SnSi3O8 [Immm], neutral Sn-on-Si antisite (4-fold site), 36-atom cell
functional: HSE06
calculated max. energy gap near EF: 5.064 eV
calculated energy separation between the highest filled and lowest empty states: 5.064 eV

Mg2GaAl3O8 [No. 12], point defect In(Mg), on 1 of 4 sublattice sites
functional: PW91
calculated max. energy gap near EF: 2.912 eV
calculated energy separation between the highest filled and lowest empty states: 0.000 eV

HfZrSi2O8 [No. 119], point defect Al(Si) (site 2 of 2), on 1 of 6 sublattice sites
functional: AM05
calculated max. energy gap near EF: 4.492 eV
calculated energy separation between the highest filled and lowest empty states: 0.000 eV

willemite-II Si3N4 [I-43d], O substituting for N, 1 in 16
functional: PW91
calculated max. energy gap near EF: 3.644 eV
calculated energy separation between the highest filled and lowest empty states: 0.000 eV
lab value: undoped Si3N4 (amorphous): band gap 5.0 eV (stoichiometric)

Sr2PdO3 [Immm]
functional: PBE0@PBE
calculated max. energy gap near EF: 2.666 eV
calculated energy separation between the highest filled and lowest empty states: 2.666 eV

Na2NiTiO4 [No. 10]
functional: vdW-DF-C09
calculated max. energy gap near EF: 0.859 eV
calculated energy separation between the highest filled and lowest empty states: 0.859 eV

AgInAsCl [No. 156], point defect Zn(In), 25% Zn doping
functional: PBEsol
calculated max. energy gap near EF: 0.250 eV
calculated energy separation between the highest filled and lowest empty states: 0.000 eV

rutile GeO2 [P42/mnm], neutral F interstitial, 24-atom cell
functional: HSE06@PBE
calculated max. energy gap near EF: 3.073 eV
calculated energy separation between the highest filled and lowest empty states: 3.073 eV
M_tot per cell: 1 Bohr magnetons
largest on-site spin moment: 0.399 Bohr magnetons
lab value: undoped GeO2 (rutile, P42/mnm): band gap 4.68 eV